SrCo<sub>2</sub>O<sub>3</sub> (strontium cobalt oxide) (Cmmm, no. 65); HISS; largest spin moment on one atom: 0.927 μB
ReTl<sub>2</sub>Cl<sub>2</sub>Br<sub>4</sub> (C2/m, no. 12); optB88-vdW (remark: not the ground state); largest spin moment on one atom: 2.237 μB
BaTb2PdO5 (P4/mbm); PBEsol+SOC (remark: doubtful); largest spin moment on one atom: 5.737 μB; largest orbital moment on one atom, in size: 1.528 μB
lead diselenide (I4/mcm, no. 140), vanadium on the Pb site, 6.25% V; HSE06; largest spin moment on one atom: 2.482 μB
TiVO4 (Pmma); HSE06; largest spin moment on one atom: 0.874 μB
TbSeO<sub>3</sub>Cl (Pnma, no. 62), (010) slab, 7.0 Å film; r²SCAN; largest spin moment on one atom: 5.865 μB
Cs2UI6 (Fm-3m); r²SCAN; largest spin moment on one atom: 2.237 μB
calcium tungstate (I4<sub>1</sub>/amd, no. 141), N on the O site, 1 in 24; r2SCAN+rVV10 (remark: doubtful: differences from other cells or methods may come from unequal k-meshes, smearings or other settings); largest spin moment on one atom: 0.619 μB